DFT results

LiBiPd2O4 in P4/nmm by r2SCAN => maximum phonon frequency 610 1/cm, highest zone-center longitudinal optical phonon frequency 600 1/cm, average phonon frequency 347 1/cm, Debye temperature from the first moment of the phonon density of states 665 K, width of the largest phonon bandgap 33 1/cm, ZPE 64.5 meV per atom
SbBO$_3$ in Cc, #9 by r2SCAN+rVV10 => maximum phonon frequency 1410 1/cm, highest zone-center longitudinal optical phonon frequency 1409 1/cm, average phonon frequency 488 1/cm, Debye temperature from the first moment of the phonon density of states 937 K, width of the largest phonon bandgap 232 1/cm, ZPE 90.8 meV per atom
ordered Cd$_{0.5}$Zn$_{0.5}$Se$_{0.5}$S$_{0.5}$ in P3m1, #156 by r2SCAN => maximum phonon frequency 305 1/cm, highest zone-center longitudinal optical phonon frequency 305 1/cm, average phonon frequency 159 1/cm, Debye temperature from the first moment of the phonon density of states 304 K, width of the largest phonon bandgap 19 1/cm, ZPE 29.5 meV per atom
dipotassium disulfide (K$_2$S$_2$) in P-62m, #189 by r2SCAN+rVV10 => maximum phonon frequency 485 1/cm, average phonon frequency 156 1/cm, Debye temperature from the first moment of the phonon density of states 299 K, width of the largest phonon bandgap 231 1/cm, ZPE 28.9 meV per atom, specific heat c$_v$ at 298 K 0.660 kJ/(kg K)